DFT results

Task: estimate the DFT-r2SCAN result for a neutral cadmium vacancy (site 1 of 2) in Cd2 Mg1 O6 Zn3 (space group #8) (36-atom supercell).
Answer: net spin moment of the cell 2 μB and largest spin moment on one atom 0.372 μB

Task: estimate the DFT-PBEsol result for B substituting for C (site 3 of 5) in SnSi4C5 (space group Cm) (1 in 15) (remark: doubtful).
Answer: net spin moment of the cell 0.333 μB and largest spin moment on one atom 0.050 μB

Task: estimate the DFT-HSE06 result for substitutional tin on the indium site (site 2 of 2) in defect chalcopyrite ZnIn$_{2}$Se$_{4}$ (biaxial ε$_{∥}$ = -1% on (001), doping level 1/10) (remark: doubtful).
Answer: net spin moment of the cell 1 μB

Task: estimate the HSE06+D3(BJ) result for substitutional carbon on the phosphorus site (next to 1 Mg and 3 Sn) in Mg1 P2 Sn1 (space group #156) (1/18 substitution).
Answer: net spin moment of the cell 2.988 μB and largest spin moment on one atom 0.114 μB

Task: estimate the AM05 result for substitutional silver on the magnesium site in ilmenite-type MgGeO$_{3}$ (1/8 substitution).
Answer: net spin moment of the cell 1 μB and largest spin moment on one atom 0.411 μB

Q: What does DFT-r2SCAN give for a neutral sodium-on-arsenic antisite in As1 Mn1 Na1 (space group #129) (24-atom supercell)?
A: The net spin moment of the cell is 0.000 μB and the largest spin moment on one atom is 3.903 μB.

Task: estimate the RPBE result for a neutral gallium-on-phosphorus antisite in zincblende GaP (32-atom supercell) (remark: doubtful: the moment doesn't fit the electron count, so bands are partly filled on this k-mesh).
Answer: net spin moment of the cell 0.889 μB and largest spin moment on one atom 0.112 μB

Task: estimate the DFT-PBE result for a neutral tantalum vacancy in Co4 Nb1 Ta1 (space group #216) (24-atom supercell) (remark: doubtful).
Answer: net spin moment of the cell 4.042 μB

Task: estimate the DFT (LDA) result for substitutional strontium on the lanthanum site (next to 4 F and 3 N) in F3 La2 N3 Y2 (space group #6) (doped with 25% strontium) (remark: doubtful).
Answer: net spin moment of the cell 0.001 μB and largest spin moment on one atom 0.000 μB

Task: estimate the r²SCAN+rVV10 result for Mn substituting for W in hexagonal WSi2 (space group P6222) (1 in 9) (remark: doubtful: the moment doesn't fit the electron count, so bands are partly filled on this k-mesh).
Answer: net spin moment of the cell 1.443 μB and largest spin moment on one atom 1.891 μB

Q: What does DFT-PBE give for a neutral Be vacancy in Be4TeO7 (space group F-43m) (48-atom cell)?
A: The net spin moment of the cell is 2 μB and the largest spin moment on one atom is 0.238 μB.

Q: What does DFT-PBEsol give for substitutional magnesium on the thallium site in TlSe-type TlInSe$_{2}$ (doped with 25% magnesium)?
A: The net spin moment of the cell is 0.944 μB and the largest spin moment on one atom is 0.102 μB.

Task: estimate the DFT-PBEsol result for a neutral lithium interstitial defect in Bi2 O6 Pb1 Ti1 (space group #146) (30-atom supercell).
Answer: net spin moment of the cell 1 μB and largest spin moment on one atom 0.169 μB

Task: estimate the PBE+rVV10L+U result for Sb substituting for Cr in SrCrO2 (space group P4/mmm) (1 in 8).
Answer: net spin moment of the cell 3 μB and largest spin moment on one atom 3.570 μB

Task: estimate the DFT-PBEsol result for substitutional tantalum on the titanium site (site 1 of 2) in Hf1 O8 Ti3 (space group #10) (1/6 substitution) (remark: doubtful: the moment doesn't fit the electron count, so bands are partly filled on this k-mesh).
Answer: net spin moment of the cell 0.587 μB and largest spin moment on one atom 0.146 μB

Q: What does DFT-PBEsol give for substitutional antimony on the selenium site in Se1 Te1 Zn2 (space group #160) (1/7 substitution) (remark: doubtful: the moment doesn't fit the electron count, so bands are partly filled on this k-mesh)?
A: The net spin moment of the cell is 0.605 μB and the largest spin moment on one atom is 0.064 μB.

Task: estimate the DFT-r2SCAN result for a neutral aluminum vacancy in Al1 Sb1 (space group #156) (36-atom supercell at -0.75% (0001) epitaxial strain) (remark: doubtful).
Answer: net spin moment of the cell 0.239 μB and largest spin moment on one atom 0.032 μB

Q: What does PBE+D3(BJ) give for a neutral tin vacancy in O4 Si1 Sn1 (space group #65) (biaxial ε$_{∥}$ = -1.5% on (010) ≡ {110}_tet, 24 atoms/cell) (remark: doubtful: the moment doesn't fit the electron count, so bands are partly filled on this k-mesh)?
A: The net spin moment of the cell is 2.491 μB and the largest spin moment on one atom is 0.692 μB.

Q: What does PBE+U give for a neutral oxygen vacancy (site 3 of 3) in O6 V2 Zn1 (space group #5) (36-atom supercell)?
A: The net spin moment of the cell is 1.999 μB and the largest spin moment on one atom is 0.986 μB.

Q: What does optB86b-vdW give for substitutional antimony on the sulfur site (site 1 of 5) in Hf1 S5 Se1 Sn2 (space group #156) (doped with 5% antimony) (remark: doubtful: the moment doesn't fit the electron count, so bands are partly filled on this k-mesh)?
A: The net spin moment of the cell is 0.556 μB and the largest spin moment on one atom is 0.111 μB.

Q: What does DFT (LDA) give for a neutral fluorine interstitial defect in Ga2 N3 Sc1 (space group #186) (48-atom supercell) (remark: doubtful)?
A: The net spin moment of the cell is 0.000 μB and the largest spin moment on one atom is 0.000 μB.

Q: What does DFT-PBE give for a neutral phosphorus vacancy in Al2 N1 P1 (space group #160) (28-atom supercell)?
A: The net spin moment of the cell is 0.926 μB and the largest spin moment on one atom is 0.121 μB.

Task: estimate the r²SCAN+rVV10 result for substitutional mercury on the thallium site in Cs2 F6 Fe1 Tl1 (space group #225) (1/4 substitution).
Answer: net spin moment of the cell 19 μB and largest spin moment on one atom 4.240 μB

Q: What does DFT-PBE give for Cl substituting for S (site 2 of 3) in wurtzite-stannite Cu2CdGeS4 (space group Pmn21) (1 in 16)?
A: The net spin moment of the cell is 0.926 μB and the largest spin moment on one atom is 0.180 μB.

Q: What does PBEsol+D3(BJ)+U give for substitutional zinc on the gallium site (site 4 of 8) in Ga2 S1 Se1 (space group #156) (doped with 12.5% zinc) (remark: doubtful)?
A: The net spin moment of the cell is 0.079 μB and the largest spin moment on one atom is 0.016 μB.

Q: What does PBE+U give for a neutral copper interstitial defect in Bi1 Mn2 O6 Sb1 (space group #146) (30-atom supercell)?
A: The net spin moment of the cell is 25 μB and the largest spin moment on one atom is 4.197 μB.

Task: estimate the DFT-PBEsol result for a neutral palladium interstitial in Al9 Co1 Eu1 Pd1 (space group #187) (24-atom supercell).
Answer: net spin moment of the cell 14.13 μB and largest spin moment on one atom 6.598 μB

Q: What does DFT-PBEsol give for substitutional nitrogen on the oxygen site (site 1 of 3) in O5 Se2 Zn1 (space group #60) (1/20 substitution)?
A: The net spin moment of the cell is 0.992 μB and the largest spin moment on one atom is 0.334 μB.

Q: What does PW91 give for P substituting for S in a sheet of HfSSe (14.3% P) (remark: doubtful: the moment doesn't fit the electron count, so bands are partly filled on this k-mesh)?
A: The net spin moment of the cell is 0.778 μB and the largest spin moment on one atom is 0.089 μB.

Task: estimate the PBE+D3 result for a neutral silicon vacancy in low quartz (SiO$_{2}$) (27-atom supercell).
Answer: net spin moment of the cell 4 μB and largest spin moment on one atom 0.959 μB

Q: What does DFT-PBEsol give for a neutral indium vacancy in As1 In2 P1 (space group #115) (32-atom supercell) (remark: doubtful: the moment doesn't fit the electron count, so bands are partly filled on this k-mesh)?
A: The net spin moment of the cell is 0.895 μB and the largest spin moment on one atom is 0.086 μB.

Task: estimate the DFT-HSE06 result for a neutral cadmium vacancy in zincblende CdTe (32-atom supercell).
Answer: net spin moment of the cell 2 μB and largest spin moment on one atom 0.164 μB